Ge3Si5 (space group P-4m2), neutral H interstitial, 32-atom cell | mBEEF (remark: doubtful: the moment doesn't fit the electron count, so bands are partly filled on this k-mesh) | net spin magnetization integrated over the cell: 0.629 Bohr magnetons | largest local magnetic moment (spin contribution): 0.105 Bohr magnetons
LiNaTe (space group P-62m, no. 189), tellurium-site arsenic (As_Te) (next to 6 Li and 3 Na), 1 of 9 replaced | BLYP (remark: doubtful) | net spin magnetization integrated over the cell: 0.257 Bohr magnetons | largest local magnetic moment (spin contribution): 0.116 Bohr magnetons
Au2Pd9Mn (space group P4/mmm, no. 123), gold-site silver (Ag_Au), 1 of 4 replaced | HSE06 (remark: doubtful) | net spin magnetization integrated over the cell: 13.68 Bohr magnetons
RhKTe2 (space group R-3m, no. 166), rhodium-site manganese (Mn_Rh), 1 of 7 replaced | PBEsol | net spin magnetization integrated over the cell: 4 Bohr magnetons | largest local magnetic moment (spin contribution): 3.745 Bohr magnetons
Sn4Ge4S3Se5 (space group Pm, no. 6), selenium-site antimony (Sb_Se) (site 4 of 5), 1 of 10 replaced | DD-RSH-CAM (remark: doubtful) | net spin magnetization integrated over the cell: 0.250 Bohr magnetons | largest local magnetic moment (spin contribution): 0.047 Bohr magnetons
scheelite hafnium germanate, germanium-site zinc (Zn_Ge), 1 of 4 replaced | N12 | net spin magnetization integrated over the cell: 2 Bohr magnetons | largest local magnetic moment (spin contribution): 0.288 Bohr magnetons
YSiTe3 (space group P-31m, no. 162), tellurium-site antimony (Sb_Te), 1 of 18 replaced | LDA | net spin magnetization integrated over the cell: 1 Bohr magnetons | largest local magnetic moment (spin contribution): 0.521 Bohr magnetons
rock-salt cerium monoantimonide, antimony-site bismuth (Bi_Sb), 1 of 16 replaced | rMS-RPBEl (remark: doubtful: the run may have ended in a false, metastable or unconverged electronic or spin state) | net spin magnetization integrated over the cell: 13.79 Bohr magnetons | largest local magnetic moment (spin contribution): 0.808 Bohr magnetons
dicalcium stannate (Ca2SnO4) (space group Pbam, no. 55), tin-site scandium (Sc_Sn), 1 of 4 replaced | r2SCAN+D3(BJ) | net spin magnetization integrated over the cell: 1 Bohr magnetons | largest local magnetic moment (spin contribution): 0.268 Bohr magnetons
calcium monoaluminate (CaAl2O4) (space group P21/m, no. 11), oxygen-site hydrogen (H_O) (site 3 of 4), 1 of 16 replaced | r2SCAN+rVV10 | net spin magnetization integrated over the cell: 1 Bohr magnetons | largest local magnetic moment (spin contribution): 0.094 Bohr magnetons
Sr2NaKBr6 (space group R3, no. 146), neutral vacant bromine site (Va_Br) (site 1 of 2), 30-atom supercell | r2SCAN+rVV10 | net spin magnetization integrated over the cell: 1 Bohr magnetons | largest local magnetic moment (spin contribution): 0.057 Bohr magnetons
In8P5As3 (space group P3m1, no. 156), neutral vacant indium site (Va_In) (site 6 of 8), 48-atom supercell | MGGAC (remark: doubtful: the moment doesn't fit the electron count, so bands are partly filled on this k-mesh) | net spin magnetization integrated over the cell: 2.329 Bohr magnetons | largest local magnetic moment (spin contribution): 0.260 Bohr magnetons